Computed values

According to PET-MAD-S 1.6 (machine-learned potential), Ga2AlAs2Sb [P3m1] (remark: without LO-TO splitting) has a highest phonon wavenumber at q = 0 (without LO–TO splitting) of 363 1/cm.
According to PBEsol, a neutral interstitial H atom in LaCoSi [P4/nmm, #129] (simulation box of 24 atoms) has a D(E) averaged from about 0.4 eV below to about 0.4 eV above EF of 0.703 states/eV per atom, a spin polarisation near the Fermi level of 9.79 % and a maximum spin magnetic moment on a single atom of 0.300 μB.